DFT results

NbNi6Ge6 [P6/mmm, hexagonal]; PBEsol+DMFT; maximum long-time d-shell magnetic moment in the paramagnetic phase: 0.202 μ_B; maximum equal-time d-shell moment: 1.739 μ_B; ratio of the quasiparticle effective mass to the band mass: 1.258
CdSnS [P21/m, monoclinic]; DFT-PBEsol; ΔEf: -0.2 eV per atom
C10H12N2O8S2 [P-1], at 0.5 GPa; r²SCAN+D3(BJ); minimum optical phonon frequency ω_min at the Γ point (imaginary modes negative): 58.49 1/cm
ZnRh7 [Fm-3m, cubic]; GFN1-xTB (tight binding); G_VRH: 82.06 GPa; Hill-averaged Young's modulus: 212.0 GPa; C11: 248.4 GPa; C12: 130.8 GPa; C44: 102.5 GPa; Poisson's ratio νH in the Hill approximation: 0.292
NaAu3HfTe4 [P-43m, cubic]; rMS-RPBEl; ΔEf: -0.5 eV per atom
MgCd2Cu2O5 [Cm, monoclinic]; DFT (LDA) (remark: not the ground state; doubtful: it includes the strain energy of another functional's geometry); ΔEf: -1.3 eV per atom
Sr2CoGe [R3m, rhombohedral], under uniaxial strain of -1% in the [0001] direction; SG4 (remark: doubtful); average vF: 2.589 10⁵ m/s
Au7Cu2 [C2/m]; AM05; density of states within about 0.2 eV of the Fermi energy: 0.304 states/eV per atom
TiW4 [I4/m, tetragonal]; PET-MAD-S 1.6 (machine-learned potential); G_VRH: 103.5 GPa; Hill-averaged Young's modulus: 266.5 GPa; C11: 341.0 GPa; C12: 140.7 GPa; C13: 139.9 GPa; C33: 354.6 GPa
LiAuH2S2 [Pm, monoclinic], at a pressure of 9 GPa; DFT-PBEsol; D_calc: 6.108 g/cc; mean nearest-neighbour distance: 1.737 Å; shortest Li–neighbor distance in the first coordination shell: 2.496 Å; longest Li–X distance (X = first-shell neighbor): 2.795 Å; change in cell volume: -21.62 %
Au3BiS4 [C2/m, monoclinic]; DFT (LDA); density of states within about 0.2 eV of the Fermi energy: 0.206 states/eV per atom
Cd2SnZn2Te5 [Cc, monoclinic]; DFT-r2SCAN (remark: doubtful); directional harmonic mean hole mass ⟨1/mh*⟩⁻¹: 0.696 m_0
ordered Hf0.5Ti0.5S2 [P-3m1, trigonal]; HSE06+D3(BJ); calculated lowest direct bandgap: 1.107 eV; directional harmonic mean hole mass ⟨1/mh*⟩⁻¹: 2.625 m_0
C10H4Cl5NO2S [P-1, triclinic], under uniaxial strain of -3% in the [001] direction; rev-vdW-DF2; conduction-band effective mass: 4.10 m_0
Ti3HfSSe7 [Cm]; r²SCAN+rVV10; Ti-site bond length averaged over the 6 nearest neighbours: 2.554 Å
C3H5AuClN [P21/m, monoclinic]; r²SCAN+D3(BJ); cell volume per atom: 12 Å^3/atom